An O atom (bonded to 2 In, 1 Ga and 1 Zn; to 2 In and 1 Ga without the defect; 3.99 Å from the defect) at interstitial H (charge +1; as a hydroxyl; nearest metals Zn at 2.4 Å, In at 2.5 Å, In at 2.7 Å, In at 2.7 Å and Zn at 3.6 Å) in low-density a-InGaZnO4 (ρ = 5.24 g/cm³) was studied in r2SCAN (remark: not checked against measurements; a learned potential made the glass; without the cell's charged background, about 0.2 eV higher per unit of positive charge; with the core hole its sign may differ), where its O 1s binding energy shift without final-state effects, relative to the O average in the defect-free film equals 0.34 eV and its initial-state oxygen 1s core-electron binding energy minus that of the same atom without the defect equals 0.64 eV.